Computed values

Sr₂LaPt [P4/nmm], species: H2 O2 by r²SCAN -> energy released on H₂ uptake 2.03 eV per molecule, H₂ mass uptake (step 1) 0.04 %, energy released on O₂ uptake 12.02 eV per molecule, O₂ mass uptake (step 1) 0.6 %
A15 Nb3Sn [Pm-3n], species: H2 by r²SCAN -> energy released on H₂ uptake 1.14 eV per molecule, H₂ mass uptake (step 1) 0.25 %